- L10 MnAl, Cd incorporated on the Al sublattice (Cd(Al)), 1 in 16: r2SCAN (remark: doubtful) net spin magnetic moment per cell 45.31 μ_B
- Rh₂Ni (space group Pmmn), (001) surface, 15.5 Å film: r2SCAN mean distance to the closest neighbouring atom 2.513 Å, z_max − z_min of the slab's atomic positions 14.10 Å, closest atom–atom distance 2.468 Å